Calculated properties

DFT (r2SCAN) run on TlInF₆ (R3̄) finished: G_VRH = 17.56 GPa, VRH Young's modulus = 43.17 GPa, elastic stiffness c11 = 40.30 GPa, elastic stiffness c12 = 6.29 GPa, elastic stiffness c13 = 28.18 GPa
MACE-MPA-0 (machine-learned potential) run on Zr₂HfN₃ (P2₁/m) finished: G_VRH = 130.1 GPa, VRH Young's modulus = 333.9 GPa, Hill-averaged Poisson ratio = 0.284, polycrystalline P-wave velocity = 6.822 km/s, transverse wave speed cT in a polycrystalline solid = 3.749 km/s, Debye temperature (elastic) = 542.7 K
PET-OMAD-S (machine-learned potential) run on ordered K₀.₅Na₀.₅AlGe (P4mm) finished: G_VRH = 15.82 GPa, VRH Young's modulus = 38.81 GPa, elastic stiffness c11 = 66.89 GPa, elastic stiffness c12 = 20.33 GPa, elastic stiffness c13 = 13.30 GPa, elastic stiffness c33 = 21.35 GPa
rVV10 run on C₆H₁₈B₃Cl₆N₃Pb₃ (R3c) finished: G_VRH = 6.61 GPa, VRH Young's modulus = 17.23 GPa, elastic stiffness c11 = 30.21 GPa, elastic stiffness c12 = 9.92 GPa, elastic stiffness c13 = 9.20 GPa
DFT (PBEsol) run on In₃AuP₂Te₂ (P4̄m2) finished: G_VRH = 20.25 GPa, VRH Young's modulus = 54.36 GPa, elastic stiffness c11 = 85.69 GPa, elastic stiffness c12 = 36.86 GPa, elastic stiffness c13 = 48.74 GPa, elastic stiffness c33 = 76.80 GPa
PET-OMat-S (machine-learned potential) run on Mg4Pt2PdIn (R-3m) finished: G_VRH = 26.41 GPa, VRH Young's modulus = 72.12 GPa, elastic stiffness c11 = 148.2 GPa, elastic stiffness c12 = 73.08 GPa, elastic stiffness c13 = 50.57 GPa, elastic stiffness c33 = 160.0 GPa
MACE-MPA-0 (machine-learned potential) run on ZnAg₄Sc₅ (P4/mmm) finished: G_VRH = 34.13 GPa, VRH Young's modulus = 88.05 GPa, elastic stiffness c11 = 94.95 GPa, elastic stiffness c12 = 55.33 GPa, elastic stiffness c13 = 56.91 GPa, elastic stiffness c33 = 100.8 GPa
PET-OMAD-S (machine-learned potential) run on Cu₂SiS₂Te (Imm2) finished: G_VRH = 32.07 GPa, VRH Young's modulus = 84.41 GPa, Hill-averaged Poisson ratio = 0.316, polycrystalline P-wave velocity = 4.930 km/s, transverse wave speed cT in a polycrystalline solid = 2.558 km/s, Debye temperature (elastic) = 316.2 K
EAM (force field) run on CoPt3 (Pmmn) finished: G_VRH = 62.24 GPa, VRH Young's modulus = 172.4 GPa, Hill-averaged Poisson ratio = 0.385, polycrystalline P-wave velocity = 4.176 km/s, transverse wave speed cT in a polycrystalline solid = 1.807 km/s, Debye temperature (elastic) = 252.0 K
DFT (PBEsol) run on Ba6SnO8 (Fm-3m) finished: G_VRH = 37.67 GPa, VRH Young's modulus = 97.58 GPa, elastic stiffness c12 = 51.02 GPa, elastic stiffness c44 = 34.65 GPa, Hill-averaged Poisson ratio = 0.295
PET-OMat-S (machine-learned potential) run on ordered Cd₀.₅Zn₀.₅Se₀.₈₇₅Te₀.₁₂₅ (Pmm2) finished: G_VRH = 20.01 GPa, VRH Young's modulus = 52.61 GPa, Hill-averaged Poisson ratio = 0.315, polycrystalline P-wave velocity = 3.746 km/s, transverse wave speed cT in a polycrystalline solid = 1.947 km/s, Debye temperature (elastic) = 215.3 K
hybrid DFT (HSE06) run on YTaGe (P4/nmm) finished: G_VRH = 54.44 GPa, VRH Young's modulus = 140.9 GPa, elastic stiffness c11 = 162.1 GPa, elastic stiffness c12 = 130.5 GPa, elastic stiffness c13 = 60.60 GPa, elastic stiffness c33 = 202.8 GPa
PET-OMAD-S (machine-learned potential) run on Nb5Al3C (P63/mcm) finished: G_VRH = 80.65 GPa, VRH Young's modulus = 204.3 GPa, elastic stiffness c11 = 250.0 GPa, elastic stiffness c12 = 78.72 GPa, elastic stiffness c13 = 107.9 GPa, elastic stiffness c33 = 222.6 GPa
DFT (r2SCAN) run on RbIF (I4/mmm) finished: G_VRH = 4.89 GPa, VRH Young's modulus = 13.59 GPa, elastic stiffness c11 = 32.61 GPa, elastic stiffness c12 = 7.92 GPa, elastic stiffness c13 = 12.99 GPa
PET-OMat-S (machine-learned potential) run on Nb4Ga4BiSb3 (I4mm) finished: G_VRH = 58.65 GPa, VRH Young's modulus = 149.3 GPa, elastic stiffness c11 = 233.5 GPa, elastic stiffness c12 = 17.49 GPa, elastic stiffness c13 = 74.81 GPa, elastic stiffness c33 = 185.1 GPa
PET-OMat-S (machine-learned potential) run on W₄Ta₂C₃N₃ (P3m1) finished: G_VRH = 201.3 GPa, VRH Young's modulus = 506.3 GPa, elastic stiffness c11 = 633.6 GPa, elastic stiffness c12 = 200.5 GPa, elastic stiffness c13 = 187.5 GPa, elastic stiffness c33 = 718.8 GPa
EAM (force field) run on Cu₄AgPt₃ (P2/m) finished: G_VRH = 50.40 GPa, VRH Young's modulus = 137.2 GPa, Hill-averaged Poisson ratio = 0.362, polycrystalline P-wave velocity = 3.937 km/s, transverse wave speed cT in a polycrystalline solid = 1.833 km/s, Debye temperature (elastic) = 260.6 K
PET-OMat-S (machine-learned potential) run on Mg3Y2Co2 (Cmmm) finished: G_VRH = 27.57 GPa, VRH Young's modulus = 69.49 GPa, Hill-averaged Poisson ratio = 0.261, polycrystalline P-wave velocity = 4.592 km/s, transverse wave speed cT in a polycrystalline solid = 2.613 km/s, Debye temperature (elastic) = 310.2 K
PET-MAD-S 1.6 (machine-learned potential) run on Ti₄N₃ (Cmmm) finished: G_VRH = 134.4 GPa, VRH Young's modulus = 333.0 GPa, Hill-averaged Poisson ratio = 0.239, polycrystalline P-wave velocity = 8.716 km/s, transverse wave speed cT in a polycrystalline solid = 5.105 km/s, Debye temperature (elastic) = 763.8 K
MACE-MPA-0 (machine-learned potential) run on Ag₂Rh₄HfSi (P4/mmm), fixed HfRh₄Zn₂Si cell finished: G_VRH = 67.26 GPa, VRH Young's modulus = 187.0 GPa, elastic stiffness c11 = 370.5 GPa, elastic stiffness c12 = 206.7 GPa, elastic stiffness c13 = 270.4 GPa, elastic stiffness c33 = 323.6 GPa
MACE-MPA-0 (machine-learned potential) run on HoSb₂O₄I (P4/mmm) finished: G_VRH = 37.84 GPa, VRH Young's modulus = 98.89 GPa, elastic stiffness c11 = 178.2 GPa, elastic stiffness c12 = 95.50 GPa, elastic stiffness c13 = 50.71 GPa, elastic stiffness c33 = 89.19 GPa
PET-OMat-S (machine-learned potential) run on Ni₄Ta (R3̄m) finished: G_VRH = 59.86 GPa, VRH Young's modulus = 161.7 GPa, elastic stiffness c11 = 261.0 GPa, elastic stiffness c12 = 147.2 GPa, elastic stiffness c13 = 116.0 GPa, elastic stiffness c33 = 345.4 GPa
MACE-MPA-0 (machine-learned potential) run on SnNiPd (P6̄2m) finished: G_VRH = 37.41 GPa, VRH Young's modulus = 103.0 GPa, elastic stiffness c11 = 201.5 GPa, elastic stiffness c12 = 125.7 GPa, elastic stiffness c13 = 124.3 GPa, elastic stiffness c33 = 141.1 GPa
PET-OMAD-S (machine-learned potential) run on AlLiC (P6₃/mmc) finished: G_VRH = 47.12 GPa, VRH Young's modulus = 116.6 GPa, elastic stiffness c11 = 265.6 GPa, elastic stiffness c12 = 146.6 GPa, elastic stiffness c13 = 25.37 GPa, elastic stiffness c33 = 41.95 GPa